Computed values

Calculations on GeSe (space group P6₃/mmc, #194) with PET-OMat-S (machine-learned potential) (remark: doubtful: it includes the strain energy of another functional's geometry) yield a total-energy difference E − E_R3m of 64.89 meV per atom.